At the Boltzmann transport at a constant relaxation time (r2SCAN's bands fitted to HSE06's, with spin-orbit coupling) level, Zn₂Ge₂AsP₃ [C2] (temperature: 300, bands: hse06, doping: 19) shows a Seebeck coefficient with 10¹⁹ holes per cm³ at 300 K from the bands alone of 264 μV/K, a conductivity mass with 10¹⁹ holes per cm³ at 300 K of 0.41 mₑ, a complexity factor with 10¹⁹ holes per cm³ at 300 K of 2.5, a peak power factor with holes at 300 K for 10 fs of 10.0 μW/(cm K²), a peak power factor with holes at 300 K for 10 fs along the best axis of 11.1 μW/(cm K²) and a ratio of the best axis's peak power factor with holes at 300 K to the worst axis's at that doping of 1.2.